{"formula": "Fe2NiO3", "sg": "I4/mmm", "xc": "GGA-PBE", "magnetic moment [μB per atom]": 1.43}
{"formula": "CrTe", "sg": "Fm-3m", "case": "(001) surface, 14.3 Å film", "xc": "r2SCAN+rVV10", "magnetic moment [μB per atom]": 2.00}
{"formula": "CeFeSi(100) surface", "sg": "P4/nmm", "case": "6.1 Å slab", "xc": "GGA-PBE", "magnetic moment [μB per atom]": 0.01}
{"formula": "Cu4MnCdSn2S8", "sg": "Amm2", "xc": "LDA", "magnetic moment [μB per atom]": 0.29}
{"formula": "Ni (nickel)", "case": "(111) face, 8.0 Å slab", "xc": "GGA-PBEsol", "magnetic moment [μB per atom]": 0.64}
{"formula": "Fe3Ni2", "sg": "C2/m", "xc": "GGA-PBE", "magnetic moment [μB per atom]": 1.82, "experiment": "Fe0.6Ni0.4 (alloy, Fm-3m): saturation moment per atom 1.82 μB"}
{"formula": "CoF2", "sg": "P42/mnm", "case": "(001) surface, 4.8 Å film", "xc": "GGA-PBEsol", "magnetic moment [μB per atom]": 1.00}
{"formula": "VBr3 (vanadium tribromide)", "case": "nanosheet", "xc": "GGA-PBE", "magnetic moment [μB per atom]": 0.50}